Task: estimate the DFT (r2SCAN) result for tetragonal MnIrGa in I-4m2.
Answer: formation energy -0.35 eV per atom

Task: estimate the DFT (r2SCAN) result for orthorhombic CsFeMoO5 in Pnma.
Answer: formation energy -2.04 eV per atom

Task: estimate the DFT (r2SCAN) result for monoclinic Li23(O2)24 in C2/m.
Answer: formation energy -0.94 eV per atom

Task: estimate the DFT (r2SCAN) result for orthorhombic Sr4SiSe2 in Pmmn.
Answer: formation energy -1.48 eV per atom